Al<sub>2</sub>AgZr<sub>2</sub> (P4/mbm, no. 127), (100)-oriented surface, 16.6 Å slab by rev-vdW-DF2 -> work function 3.95 eV
CuTi4InSe8 (I-4m2) by DFT (r2SCAN) -> DOS within ~0.4 eV of E<sub>F</sub> 0.485 states/eV per atom, spin polarization P close to the Fermi level 85.08 %, largest local magnetic moment (spin contribution) 0.846 μ_B
Zr<sub>4</sub>Mg<sub>3</sub> (P6<sub>3</sub>/m, no. 176), (0001)-oriented surface, 12.4 Å slab by rev-vdW-DF2 -> DOS within ~0.2 eV of E<sub>F</sub> 1.082 states/eV per atom
Na<sub>2</sub>K<sub>3</sub>RbAs<sub>2</sub> (P3m1, no. 156), neutral Na<sub>K</sub> center (next to 4 As, 4 K and 3 Na), relative to the pure elements, supercell of 32 atoms by PET-OMat-S (machine-learned potential) -> E<sub>form</sub> 0.07 eV
MoW<sub>3</sub>C<sub>4</sub> (P-6m2, no. 187) by PET-OMAD-S (machine-learned potential) (remark: without LO-TO splitting) -> top zone-centre optical mode 758 cm⁻¹
Co<sub>8</sub>Mn<sub>3</sub>Si<sub>5</sub> (Pm-3m, no. 221), Ni<sub>Mn</sub> center, 1 of 6 replaced by DFT (r2SCAN) -> DOS within ~0.4 eV of E<sub>F</sub> 0.237 states/eV per atom, total spin magnetic moment of the cell 33 μ_B, largest local magnetic moment (spin contribution) 3.324 μ_B
SnNiY (P31m, no. 157), As<sub>Sn</sub> center, 1 of 9 replaced by DFT (r2SCAN) -> DOS within ~0.4 eV of E<sub>F</sub> 0.395 states/eV per atom
ZnCuY<sub>2</sub>As<sub>2</sub>O<sub>2</sub> (P-4m2, no. 115), neutral Cu<sub>Y</sub> center, relative to the pure elements, supercell of 32 atoms by PET-OMat-S (machine-learned potential) -> E<sub>form</sub> 6.84 eV